compound, case, theory, remark, "infrared intensity (per cell, field normal to the surface) [km/mol]"
hydroxylated (0001) surface of α-Al2O3 at a bridging OH coverage of 15.3 nm⁻², "band of the bend of OH bonded to two Al (the highest in wavenumber of 4 such; one mode per cell) at the reacting site before the step Ru(chd)(CO)3 → Ru(chd)(CO)2* + CO (chd = 1,3-cyclohexadiene), supercell cross-section 1.4 nm²", r2SCAN+rVV10, not checked against measurements, 13